manganese mononitride [I4/mmm, #139], +1% biaxial strain in the (100) plane; r2SCAN; calculated electronic band gap 0.00 eV
Ba2SrI6 [P-62m, #189], +1.6% uniaxial strain along [11-20], other dimensions held; LAK; calculated electronic band gap 3.34 eV
Hf3FeRh2 [P4/mmm]; PBEsol; a 3.111 Å; cell length c 10.01 Å; density 13.66 g/cm3; avg. NN distance rNN 2.744 Å
YLuC3N6 [Cm, #8], on the lattice of YScC3N6; r2SCAN; onset energy of strong light absorption (abs. coeff. 10/μm) 4.224 eV; reflectance at 589 nm 15.20 %; index of refraction n for 589 nm light 2.278; k (589 nm) 0.000; index of refraction n for 193 nm light 2.453; k (193 nm) 1.371
NiPbH6 [R-3m, #166]; HSE06; a 4.625 Å; cell length c 11.82 Å; density 6.186 g/cm3; avg. NN distance rNN 1.625 Å; minimum first-shell distance around Ni 1.488 Å; maximum first-shell Ni–neighbour separation r_max 1.488 Å
MgSc2Fe [P4/mmm, #123], -1% biaxial strain in the (001) plane; HSE06 (remark: doubtful); Fermi-surface average of vF 3.483 10⁵ m/s
scandium(III) telluride [R-3c, #167]; r2SCAN; hole effective mass mh* harmonically averaged over directions 0.189 m_0
Hf9Ni11 [I4/m, #87]; r2SCAN; calculated electronic band gap 0.00 eV
A15 niobium-tin, -3% biaxial strain in the (110) plane; r2SCAN; density 9.076 g/cm3; avg. NN distance rNN 2.674 Å; minimum first-shell distance around Nb 2.572 Å; maximum first-shell Nb–neighbour separation r_max 3.381 Å; εzz (z normal to the (110) plane) 3.584 % [experiment: unstrained Nb3Sn (Cr3Si type, Pm-3n): density 8.95 g/cm³]
ZrPo [P63/mmc, #194]; r2SCAN; lowest zone-center optical phonon frequency (negative if imaginary) 75.89 cm⁻¹
SrSi4O9 [P-6c2, #188]; PBEsol; calculated direct band gap 4.754 eV
Mo5Co [Cmmm]; r2SCAN; calculated electronic band gap 0.00 eV
PtCuF4 [Immm, #71], +1.5% uniaxial strain along [100]; r2SCAN; DOS near EF (about ±0.2 eV) 0.262 states/eV per atom; degree of spin polarisation around EF -80.54 %; largest atomic spin magnetic moment 0.586 μ_B; energy relative to the unstrained structure 0.378 meV per atom; uniaxial stress (tension positive) 0.742 GPa
MoPt3 [Pm-3m, #221], +0.75% biaxial strain in the (001) plane; AM05; calculated electronic band gap 0.00 eV
PbSiC2 [R3m, #160]; r2SCAN+rVV10; density 7.281 g/cm3; avg. NN distance rNN 1.973 Å; a 2.988 Å; cell length c 45.88 Å; mean distance between the Pb site and its first-shell neighbors 2.663 Å
Cs2NaYbCl6 [Fm-3m, #225], +2.4% biaxial strain in the (001) plane, other dimensions held; TASK (remark: doubtful); hole effective mass mh* harmonically averaged over directions 2.344 m_0